DFT results

r²SCAN run on Li4ZnP2 [R-3m] finished: density = 2.045 g/cm³, mean distance to the nearest neighbour = 2.394 Å, lattice constant a = 4.351 Å, lattice constant c = 23.04 Å, mean distance from the Zn site to its 2 nearest neighbours = 2.191 Å
r²SCAN run on ScMnGe [P4/nmm, tetragonal] finished: density = 5.349 g/cm³, mean distance to the nearest neighbour = 2.713 Å, lattice constant a = 3.912 Å, lattice constant c = 7.001 Å, shortest distance from Mn to another atom = 2.660 Å
r²SCAN run on Sc2LiCu2 [I4/mmm, tetragonal] finished: density = 4.246 g/cm³, mean distance to the nearest neighbour = 2.750 Å, lattice constant a = 3.285 Å, lattice constant c = 16.23 Å, mean distance from the Li site to its 14 nearest neighbours = 3.181 Å
PBEsol run on Ag3CuAl2 [Amm2, orthorhombic] finished: density = 8.008 g/cm³, mean distance to the nearest neighbour = 2.686 Å, lattice constant a = 4.411 Å, lattice constant b = 2.980 Å, lattice constant c = 13.92 Å, mean distance from the Al site to its 12 nearest neighbours = 2.791 Å
PBEsol run on LuRu2GeC [Cmcm] finished: density = 10.28 g/cm³, mean distance to the nearest neighbour = 2.122 Å, lattice constant a = 3.741 Å, lattice constant b = 11.11 Å, lattice constant c = 7.180 Å, mean distance from the Lu site to its 4 nearest neighbours = 2.636 Å
r²SCAN run on PdNiInSn [P4mm, tetragonal] finished: density = 9.352 g/cm³, mean distance to the nearest neighbour = 2.645 Å, lattice constant a = 3.601 Å, lattice constant c = 5.458 Å, mean distance from the Sn site to its 6 nearest neighbours = 2.728 Å
r²SCAN run on Ti2W3Sn [Cmmm, orthorhombic] finished: density = 12.74 g/cm³, mean distance to the nearest neighbour = 2.748 Å, lattice constant a = 4.405 Å, lattice constant b = 13.04 Å, lattice constant c = 3.475 Å, mean distance from the Ti site to its 14 nearest neighbours = 2.975 Å
r²SCAN run on Tl2CdTiS4 [I-42m, tetragonal] finished: density = 5.749 g/cm³, mean distance to the nearest neighbour = 2.555 Å, lattice constant a = 7.917 Å, lattice constant c = 6.425 Å, mean distance from the Ti site to its 4 nearest neighbours = 2.286 Å
PBEsol run on Pb5CdSe3S3 [P4/mmm] finished: density = 7.824 g/cm³, mean distance to the nearest neighbour = 2.876 Å, lattice constant a = 4.205 Å, lattice constant c = 17.79 Å, mean distance from the Cd site to its 6 nearest neighbours = 2.884 Å
HSE06 run on ordered Li4Sn0.5Si0.5O4 [Amm2, orthorhombic] finished: density = 3.140 g/cm³, mean distance to the nearest neighbour = 1.843 Å, lattice constant a = 6.112 Å, lattice constant b = 7.837 Å, lattice constant c = 7.293 Å, mean distance from the Si site to its 4 nearest neighbours = 1.652 Å
PBEsol run on Rh3Co5 [I-4m2, tetragonal] finished: density = 10.72 g/cm³, mean distance to the nearest neighbour = 2.517 Å, lattice constant a = 3.594 Å, lattice constant c = 14.48 Å, mean distance from the Co site to its 12 nearest neighbours = 2.542 Å
r²SCAN run on HfNi6Ge6 [P6/mmm, hexagonal] finished: density = 9.342 g/cm³, mean distance to the nearest neighbour = 2.444 Å, lattice constant a = 5.068 Å, lattice constant c = 7.722 Å, mean distance from the Ni site to its 10 nearest neighbours = 2.508 Å
r²SCAN run on Sc4RhCu2In [R-3m, rhombohedral] finished: density = 5.938 g/cm³, mean distance to the nearest neighbour = 2.772 Å, lattice constant a = 4.698 Å, lattice constant c = 23.03 Å, mean distance from the In site to its 14 nearest neighbours = 3.090 Å
r²SCAN run on Cu2SnBi [P3m1] finished: density = 9.430 g/cm³, mean distance to the nearest neighbour = 2.640 Å, lattice constant a = 4.250 Å, lattice constant c = 20.48 Å
HSE06 run on germanium disulphide [P4_12_12, tetragonal] finished: density = 3.117 g/cm³, mean distance to the nearest neighbour = 2.201 Å, lattice constant a = 5.933 Å, lattice constant c = 8.277 Å, mean distance from the S site to its 2 nearest neighbours = 2.225 Å [experimental value: GeS2 (phase not stated): density 3.01 g/cm³]
r²SCAN run on ordered HgGeP0.5As1.5 [P1, triclinic] finished: density = 6.755 g/cm³, mean distance to the nearest neighbour = 2.449 Å, lattice constant a = 7.008 Å, lattice constant b = 7.012 Å, lattice constant c = 8.378 Å
r²SCAN run on RbTaBr3 [P6_3/mmc, hexagonal] finished: density = 5.575 g/cm³, mean distance to the nearest neighbour = 2.869 Å, lattice constant a = 8.117 Å, lattice constant c = 5.284 Å, mean distance from the Ta site to its 6 nearest neighbours = 2.704 Å
r²SCAN+D3(BJ) run on Po3P2 [R-3m, rhombohedral] finished: density = 8.345 g/cm³, mean distance to the nearest neighbour = 2.871 Å, lattice constant a = 4.073 Å, lattice constant c = 28.62 Å, mean distance from the P site to its 6 nearest neighbours = 2.904 Å
r²SCAN run on CdIrLi2 [I4/mmm, tetragonal] finished: density = 9.042 g/cm³, lattice constant a = 3.940 Å, mean distance from the Cd site to its 12 nearest neighbours = 2.746 Å
r²SCAN+rVV10 run on SiMnSe4 [C2/m, monoclinic] finished: density = 5.150 g/cm³, mean distance to the nearest neighbour = 2.457 Å, lattice constant a = 13.49 Å, lattice constant b = 3.490 Å, lattice constant c = 6.115 Å, β of the conventional cell = 116.7 °
HSE06 run on FrCsPtH2 [I4mm] finished: density = 6.617 g/cm³, mean distance to the nearest neighbour = 2.285 Å
r²SCAN run on Mn4BC [P4/mbm, tetragonal] finished: density = 7.966 g/cm³, mean distance to the nearest neighbour = 2.016 Å, lattice constant a = 4.967 Å, lattice constant c = 8.198 Å, mean distance from the Mn site to its first shell of neighbours = 2.372 Å
r²SCAN run on Ni10Au2In3Bi [Pmmm, orthorhombic] finished: density = 11.48 g/cm³, mean distance to the nearest neighbour = 2.652 Å, lattice constant a = 5.487 Å, lattice constant b = 5.593 Å, lattice constant c = 7.235 Å, mean distance from the Ni site to its 12 nearest neighbours = 2.701 Å
r²SCAN run on Nb3Co4Ge2Si2 [Immm] finished: density = 8.132 g/cm³, mean distance to the nearest neighbour = 2.398 Å, lattice constant a = 3.721 Å, lattice constant b = 6.369 Å, lattice constant c = 12.34 Å, mean distance from the Nb site to its first shell of neighbours = 2.714 Å
r²SCAN run on ordered ScAl3As0.5P1.5 [Amm2, orthorhombic] finished: density = 3.213 g/cm³, mean distance to the nearest neighbour = 2.537 Å, lattice constant a = 5.402 Å, lattice constant b = 5.402 Å, lattice constant c = 14.87 Å, mean distance from the Al site to its first shell of neighbours = 2.856 Å
PBEsol run on K2NbVS4 [P-6m2, hexagonal] finished: density = 3.873 g/cm³, mean distance to the nearest neighbour = 2.592 Å, lattice constant a = 3.365 Å, lattice constant c = 15.31 Å, mean distance from the K site to its 6 nearest neighbours = 3.050 Å
r²SCAN run on Zr2MoGa2 [P4/mbm, tetragonal] finished: density = 7.676 g/cm³, mean distance to the nearest neighbour = 2.616 Å, lattice constant a = 6.978 Å, lattice constant c = 3.713 Å, mean distance from the Zr site to its 6 nearest neighbours = 2.790 Å
r²SCAN run on LiSe2 [Pa-3, cubic] finished: density = 4.185 g/cm³, mean distance to the nearest neighbour = 2.428 Å, lattice constant a = 6.396 Å, mean distance from the Se site to its first shell of neighbours = 2.290 Å
HSE06 run on LiCaBN2 [I-4m2, tetragonal] finished: density = 1.767 g/cm³, mean distance to the nearest neighbour = 1.725 Å, lattice constant a = 4.244 Å, lattice constant c = 8.956 Å, mean distance from the Ca site to its 4 nearest neighbours = 2.306 Å
r²SCAN run on Zr3Pd4As4 [I-42m] finished: density = 7.427 g/cm³, mean distance to the nearest neighbour = 2.614 Å, lattice constant a = 6.105 Å, lattice constant c = 11.98 Å, mean distance from the As site to its 4 nearest neighbours = 2.628 Å
r²SCAN run on ScPtCuSn [F-43m, cubic] finished: density = 10.30 g/cm³, mean distance to the nearest neighbour = 2.807 Å, lattice constant a = 6.483 Å, mean distance from the Pt site to its 8 nearest neighbours = 2.807 Å
PBEsol run on Li2HgSiSe3Te [P1, triclinic], P1-ordered, unlike-pair fraction 50% finished: density = 5.009 g/cm³, mean distance to the nearest neighbour = 2.416 Å, lattice constant a = 7.043 Å, lattice constant b = 7.150 Å, lattice constant c = 8.417 Å